* rhombohedral Cd1 Cl2 (space group R-3m, No. 166), nanosheet, 1L: r2SCAN+D3(BJ) ionisation energy 8.36 eV
* Al2Te3 (space group Cc), (010) surface, 6.3 Å film: rev-vdW-DF2 ionisation energy 5.35 eV
* monoclinic K1 Li1 O2 Zn1 (100) (space group C2/m, No. 12), 9.3 Å thin film: HSE06 ionisation energy 3.78 eV
* LiNd2O3H (space group Immm), (010) surface, 3.6 Å film: r2SCAN ionisation energy 3.75 eV
* triclinic Bi1 K3 O4 (010) (space group P-1, No. 2), 12.3 Å thin film: HISS+SOC ionisation energy 6.59 eV
* hexagonal Na1 O1 (11-20) (space group P63/mmc, No. 194), 5.5 Å thin film: TASK ionisation energy 2.90 eV
* Cs2SnCl2I2 (space group I4/mmm), (100) surface, 11.1 Å film: HSE06 ionisation energy 5.45 eV
* Mo2SSe2Te (space group Cm), sheet, 3 layers: HSE06+D3 (remark: doubtful) ionisation energy 4.75 eV
* monoclinic Br2 H2 O2 Pb1 Sr1 (010) (space group Cm, No. 8), 10.1 Å thin film: LDA ionisation energy 5.77 eV
* trigonal Cl6 Mn1 Tl1 V1 (11-20) (space group P312, No. 149), 9.5 Å thin film: r2SCAN ionisation energy 6.24 eV
* monoclinic Mg1 Se1 Te3 Zn3 (010) (space group Cm, No. 8), 4.3 Å thin film: HSE06 ionisation energy 6.32 eV
* monoclinic Sb2 Zn1 (001) (space group P21/c, No. 14), 12.9 Å thin film: HSE06 ionisation energy 5.18 eV
* rhombohedral As1 Cd1 In1 S1 (11-20) (space group R3m, No. 160), 6.3 Å thin film: LDA ionisation energy 5.58 eV
* tetragonal La1 O2 Te1 Y1 (100) (space group I4mm, No. 107), 4.0 Å thin film: HSE06 ionisation energy 4.26 eV
* Mn2ZrWO8 (space group Cmmm), (100) surface, 9.7 Å film: HISS (remark: not the ground state) ionisation energy 6.81 eV
* ZrBrCl, sheet: LDA ionisation energy 4.62 eV
* tetragonal Cr1 O5 P1 (space group P4/n, No. 85), nanosheet, 2L: LDA ionisation energy 7.01 eV
* zircon-type LuVO4 (100) (space group I41/amd, No. 141), 10.5 Å thin film: HISS+SOC ionisation energy 9.11 eV
* orthorhombic Mg1 Se4 Te1 Zn4 (010) (space group Imm2, No. 44), 8.2 Å thin film: LDA ionisation energy 5.72 eV
* tetragonal In2 Se1 Sn1 (110) (space group I-42d, No. 122), 4.5 Å thin film: PBEsol ionisation energy 4.87 eV
* TaMoReS6, sheet: HSE06 ionisation energy 6.03 eV
* monoclinic Ge1 S1 Se9 Sn4 (space group Cm, No. 8), nanosheet, 2L: optPBE-vdW (remark: doubtful) ionisation energy 6.03 eV
* orthorhombic Mg1 S2 Zn1 (100) (space group Pnma, No. 62), 9.4 Å thin film: PBEsol ionisation energy 5.68 eV
* orthorhombic Cd1 S3 Sn2 (space group Imm2, No. 44), nanosheet, 2L: rVV10 ionisation energy 4.53 eV